First-principles data

We ran r2SCAN meta-GGA on orthorhombic RePdKO₅ (Imma) and found that its largest atomic magnetic moment is 0.14 μB, its Js is 0.02 T and its Fermi-level spin polarization magnitude is 7 %.
When orthorhombic V₄Ti₂H₁₃ (Amm2) is calculated with r2SCAN meta-GGA, the largest atomic magnetic moment is 1.23 μB, the Js is 0.00 T and the Fermi-level spin polarization magnitude is 0.0 %.
We ran r2SCAN meta-GGA on orthorhombic NiScH₃ (Cmcm) (remark: the magnetic order is undecided) and found that its largest atomic magnetic moment is 0.49 μB, its Js is 0.20 T, its Fermi-level spin polarization magnitude is 41 % and its energetic preference for ferromagnetism over the lowest-lying alternative ordering is 2 meV per magnetic atom.
When tetragonal MoCrBr₆ (P4₂/m) is calculated with r2SCAN+rVV10, the largest atomic magnetic moment is 2.73 μB, the Js is 0.00 T and the energetic preference for ferromagnetism over the lowest-lying alternative ordering is -102 meV per magnetic atom.